DFT results

triclinic CuZn3InS5 (No. 1), Co on the Zn site, at (0.0, 0.2, 0.4), Wyckoff 1a by r²SCAN with HSE06 band edges (remark: further charges may be stable) → unpaired electrons (charge 0) 3, unpaired electrons (charge -1) 2
tetragonal Al2CS (No. 122), S vacancy by r²SCAN with HSE06 band edges (remark: further charges may be stable) → zero phonon line (hole capture at charge +1) 1.41 eV, relaxation energy (hole capture at charge +1) 0.63 eV, mean phonon energy (hole capture at charge +1) 42 meV, lower bound on the Huang Rhys factor (hole capture at charge +1) 15.1, classical barrier to nonradiative capture (hole capture at charge +1) 0.24 eV, emission peak if radiative (hole capture at charge +1) 0.78 eV
orthorhombic Sr2NbO3N(001) (No. 63), top layer a half-occupied layer of ON, then Sr2NbO2 by r²SCAN → filled surface states above valence top 0.13 eV, tensile surface stress averaged over directions 0.3 N/m
cubic Cu2O (No. 224), complex formed by a H interstitial defect and a H interstitial defect by r²SCAN → binding energy (positive if they attract) (H_i(0) + H_i(+1) → H_i–H_i(+1)) 0.56 eV, binding energy (positive if they attract) (H_i(0) + H_i(0) → H_i–H_i(0)) 0.72 eV
monoclinic LiBa2ReN4 (No. 11), C on the N site, crystallographic site 2e, x/a = 0.38, y/b = 0.25, z/c = 0.63 by HSE → transition level above valence band (0/-1) 1.26 eV, transition level below conduction band (0/-1) 1.56 eV
beta-Si3N4 (No. 176), complex formed by an O interstitial defect and C on the Si site by HSE (remark: C_Si–O_i can rearrange into a lower defect) → metastable transition level above valence band (-1/-2) 2.19 eV, metastable transition level below conduction band (-1/-2) 3.58 eV, metastable transition level above valence band (-2/-3) 5.60 eV, metastable transition level below conduction band (-2/-3) 0.17 eV
monoclinic Ca2HfZrO6 (No. 14), Hf vacancy, in the growth environment that most promotes this defect by r²SCAN with HSE06 band edges → formation energy with Fermi level at valence band top (charge +4) 2.42 eV, formation energy with Fermi level at valence band top (charge +3) 2.75 eV, formation energy with Fermi level at valence band top (charge +1) 5.74 eV, formation energy with Fermi level at valence band top (charge 0) 7.23 eV, formation energy with Fermi level at valence band top (charge -1) 9.48 eV, formation energy with Fermi level at valence band top (charge -2) 11.24 eV
BiGaIr2S6 (P21/m), F on S's site, site 2e at 0.05 0.25 0.8 by HSE → transition level above valence band (+1/-1) 0.86 eV, transition level below conduction band (+1/-1) 0.79 eV
tetragonal CaAg2O4 (No. 88), H interstitial defect by DD-RSH-CAM (remark: further charges may be stable) → transition level above valence band (+1/0) 1.99 eV, transition level below conduction band (+1/0) 0.98 eV
orthorhombic YMoB4 (No. 55), Y vacancy, in the growth environment that most promotes this defect by r²SCAN with HSE06 band edges (remark: further charges may be stable) → formation energy with Fermi level at valence band top (charge -2) 4.92 eV, formation energy with Fermi level at valence band top (charge -3) 5.41 eV
tetragonal SrPd2P2(001) (No. 139), top layer a half-occupied layer of P, then Sr by r²SCAN → work function 3.2 eV
stannite Cu2MnSnSe4(103) (No. 121), top layer a half-occupied layer of Cu, then Se and Mn, from the bulk band edges by HSE → ionization potential 5.8 eV
orthorhombic Cu2HgSiSe4 (No. 31), Hg-on-Cu antisite by HSE → transition level above valence band (+1/0) 1.05 eV, transition level below conduction band (+1/0) 0.00 eV
double perovskite Ba2NiMoO6 (Fm-3m), (111) surface, ending in half a plane of Ni over BaO3, from the bulk band edges by r²SCAN+U → ionization potential 4.9 eV
orthorhombic RbH2PO2 (No. 62), Cl on the O site, at the chemical potentials of the host's decomposition phases by r²SCAN with HSE06 band edges → formation energy with Fermi level in mid gap 2.35 eV
orthorhombic Pd5Al3(100) (No. 55), top layer Pd, then Al by r²SCAN → work function 4.5 eV
CdxSr1−xCN2 (x = 0.233) (No. 166), randomly substituted solid solution by r²SCAN → mean nearest neighbour distances (Cd–N) 2.42 Å, mean nearest neighbour distances (Sr–N) 2.61 Å
MgTaIr2 (I4/mmm) by r²SCAN → formation energy -0.7 eV per atom
ZnSc2Se4 (Fd-3m), (111) surface, ending in half a plane of Sc over Zn by r²SCAN → tensile surface stress averaged over directions -0.3 N/m
tetragonal Ag2HgGeS4 (No. 121), Ag vacancy by DD-RSH-CAM → transition level above valence band (+1/-1) 0.34 eV, transition level below conduction band (+1/-1) 1.23 eV
Sr4Nb2O9 (P63/m), O vacancy, site 12i at 0.08 0.35 0.6 by r²SCAN with HSE06 band edges (remark: further charges may be stable) → unpaired electrons (charge +2) 0.00, unpaired electrons (charge +1) 1, unpaired electrons (charge 0) 0.00
BaCrF6 (C2/m), (11-1) surface, ending in 2 F over BaCrF2, from the bulk band edges by HSE → ionization potential 9.6 eV
Heusler Ni2MnGe (Fm-3m), (111) surface, ending in half a plane of Mn over Ni by r²SCAN → tensile surface stress averaged over directions 2.4 N/m
HP2-SiS2(100), top layer 2 S, then Si by r²SCAN → surface energy 0.5 J/m²
monoclinic SnSiSe3 (No. 14), In on the Sn site by DD-RSH-CAM → transition level above valence band (+1/0) 0.98 eV, transition level below conduction band (+1/0) 1.40 eV, transition level above valence band (0/-1) 1.01 eV, transition level below conduction band (0/-1) 1.38 eV
orthorhombic Ba3Sr4O7 (No. 71), neutral Sr vacancy, under Sr-rich conditions, 4i site with fractional coordinates 0, 0, 0.43 by r²SCAN → unrelaxed formation energy 9.22 eV
theta-Fe4Al13 (No. 12) by r²SCAN → net magnetic moment 0.0 μB per atom
Mn13Si3 (P4mm), (101) surface, ending in Mn6Si2 over Mn7Si by r²SCAN → work function 4.5 eV
Ga7AlO12 (P-1), Si on Ga's site, site 2i at 0.09 0.09 0.7 by DD-RSH-CAM → transition level above valence band (+1/0) 5.92 eV, transition level below conduction band (+1/0) 0.04 eV
orthorhombic Pd(IO3)2 (No. 61) by r²SCAN+rVV10 → exfoliation energy 49.5 meV/Å², exfoliation energy 96 meV/atom, layer ionisation energy 5.85 eV
monoclinic Ca3Si8P14 (No. 14), Se on the P site, crystallographic site 4e, x/a = 0.41, y/b = 0.1, z/c = 0.29 by r²SCAN with HSE06 band edges → transition level above valence band (+1/0) 1.04 eV, transition level below conduction band (+1/0) 0.49 eV, transition level above valence band (0/-1) 1.14 eV, transition level below conduction band (0/-1) 0.39 eV
open-framework Si (Si24) by r²SCAN → theoretical band gap 0.7 eV [experimental value: band gap = 1.3 eV (open-framework Si24, quasidirect)]